First-principles data

Within PET-OMAD-S (machine-learned potential), MgCu2-type Al2Sc (at p = 5 GPa) is found to have a lowest optical phonon at the zone centre (negative if imaginary) of 151.4 cm⁻¹.
Within PBE, CsB2C6 (Amm2) (-0.8% uniaxial strain along [010]) is found to have a longest distance from C to its first shell of neighbours of 1.538 Å and a mean transverse strain of 0.140 %.
Within PBEsol, AgCu2Zr (Fm-3m, no. 225) is found to have an elastic constant C44 of 72.36 GPa, a Poisson's ratio (Hill average) of 0.366, a longitudinal speed of sound in a polycrystal of 4.695 km/s, a transverse speed of sound in a polycrystal of 2.161 km/s and an elastic Debye temperature of 292.3 K.
Within PET-OMat-S+D3(BJ) (machine-learned potential), zinc tin nitride (F-43m, no. 216) is found to have a shear modulus (Hill average) of 61.71 GPa, a Young's modulus (Hill average) of 160.0 GPa, a highest zone-centre vibration of the computed cell of 617.2 cm⁻¹ and an energy relative to the R3m order of 7.082 meV/atom.
Within HSE06@PBE, RbCsSiBrI5 (Imm2, no. 44) ((001) plane strained biaxially by +2.4%, remaining dimensions unchanged) is found to have a calculated smallest direct gap of 1.251 eV.
VGe2Sb (R3m, no. 160) was studied in PBEsol, where its volume equals 19.1 Å³ per atom.
Hg6S4SeTe (P3m1, no. 156) was studied in PBEsol, where its shear modulus (Hill average) equals 13.90 GPa, its Young's modulus (Hill average) equals 38.39 GPa, its elastic constant C11 equals 73.44 GPa, its elastic constant C12 equals 47.86 GPa, its elastic constant C13 equals 38.81 GPa and its elastic constant C33 equals 87.73 GPa.
Within PBEsol, VLi3Te4 (Pm-3m, no. 221) is found to have a density of states within about 0.2 eV of the Fermi level of 0.931 states/eV per atom, a spin polarisation near the Fermi level of 77.67 % and a largest spin moment on one atom of 3.344 μB.
Within WC, a sheet of MoReSe4 (+2% biaxial strain in its plane) is found to have a calculated band gap of 0.00 eV.
Within PBE, OsK2I5Br (I4mm, no. 107) is found to have an energy of formation of -0.75 eV per atom.
VOSe (Pmn21, no. 31) was studied in r2SCAN+rVV10, where its net moment equals 0.46 μB per atom.
Within PBE, SnCSi2O8 (C2, no. 5) (under biaxial strain of -2.25% in the (001) plane) is found to have a longest distance from Si to its first shell of neighbours of 1.658 Å and a strain normal to the (001) plane of 1.314 %.